First-principles data

Rb2Al2V2O9 [P-1, triclinic] | r²SCAN shifted to the HSE06 gap | refractive index at 589 nm (at 45° from c): 1.71 | refractive index at 589 nm (at 27° from a): 1.73 | refractive index at 589 nm (at 47° from c): 1.80
Ca5Co3Si4O16 [P-1, triclinic] | r²SCAN+U shifted to the HSE06 gap | refractive index at 589 nm (at 3° from c): 1.71 | refractive index at 589 nm (at 16° from b): 1.73 | refractive index at 589 nm (at 17° from a): 1.74
GeSbTe [Pnna] | r²SCAN+rVV10 shifted to the HSE06 gap | refractive index at 589 nm (along a): 4.12 | refractive index at 589 nm (along b): 4.26 | refractive index at 589 nm (along c): 4.11
RhICl2 [C2/m] | r²SCAN+rVV10 shifted to the HSE06 gap | refractive index at 589 nm (at 23° from c): 2.46 | refractive index at 589 nm (at 36° from a): 2.84 | refractive index at 589 nm (along b): 2.94
Bi6IrO12 [R-3] | r²SCAN shifted to the HSE06 gap | refractive index at 589 nm (across c): 2.67 | refractive index at 589 nm (along c): 1.90
LiCrBr4 [P2/m] | r²SCAN+U+rVV10 shifted to the HSE06 gap | refractive index at 589 nm (at 34° from a): 2.18 | refractive index at 589 nm (at 34° from c): 2.22 | refractive index at 589 nm (along b): 2.25
Pb3Bi2Se2S4 [R-3m, rhombohedral] | r²SCAN shifted to the HSE06 gap + spin-orbit coupling | refractive index at 589 nm (across c): 4.76 | refractive index at 589 nm (along c): 4.53
TeSe3O [P1, triclinic] | r²SCAN+rVV10 shifted to the HSE06 gap | refractive index at 589 nm (at 28° from a): 3.09 | refractive index at 589 nm (at 23° from c): 3.34 | refractive index at 589 nm (at 24° from b): 3.57
C5H10N2O7P2 [P-1, triclinic] | r²SCAN+rVV10 shifted to the HSE06 gap | refractive index at 589 nm (at 54° from a): 1.59 | refractive index at 589 nm (nearly perpendicular to the ab plane): 1.70 | refractive index at 589 nm (at 31° from b): 1.71
KSn [I41/acd] | r²SCAN shifted to the HSE06 gap | refractive index at 589 nm (across c): 4.73 | refractive index at 589 nm (along c): 4.85
AgBiCdF6 [P-6, hexagonal] | r²SCAN shifted to the HSE06 gap | refractive index at 589 nm (across c): 1.79 | refractive index at 589 nm (along c): 1.81
K6Ti2O7 [P21/c, monoclinic] | r²SCAN shifted to the HSE06 gap | refractive index at 589 nm (along b): 1.68 | refractive index at 589 nm (at 49° from c): 1.70 | refractive index at 589 nm (at 15° from a): 1.72
La2TiVS6 [P21/c, monoclinic] | r²SCAN shifted to the HSE06 gap | refractive index at 589 nm (nearly perpendicular to the ab plane): 0.99 | refractive index at 589 nm (along b): 1.86 | refractive index at 589 nm (at 3° from a): 2.17
C8H9BF5NS [P-1, triclinic] | r²SCAN+rVV10 shifted to the HSE06 gap | refractive index at 589 nm (at 53° from b): 1.55 | refractive index at 589 nm (at 33° from a): 1.75 | refractive index at 589 nm (at 15° from c): 1.83
Mg2HgZn2Se5 [I-4m2, tetragonal] | r²SCAN+rVV10 shifted to the HSE06 gap | refractive index at 589 nm (across c): 2.76 | refractive index at 589 nm (along c): 2.69
Ba2CuPuO6 [I4/m, tetragonal] | r²SCAN shifted to the HSE06 gap | refractive index at 589 nm (across c): 2.42 | refractive index at 589 nm (along c): 2.25